Computed values

crystal, theory, d(Mo–H) of the new bond in the first product [Å], MBO(Mo–H) for the new bond in the first product, q_Hirshfeld(Mo) in product 1 [e], Si–C internuclear separation for the new bond in the second-listed product [Å], Mayer bond index for the Si-C bond formed in the second product, charge on the silicon centre in the second product by Hirshfeld partitioning [e]
gas-phase reaction of CpMo(CO)2(allyl) with SiH2Cl2 to give CpMo(CO)2H and SiHCl2CH2CHCH2, ωB97X-D3(BJ), 1.67, 0.80, 0.36, 1.86, 1.08, 0.36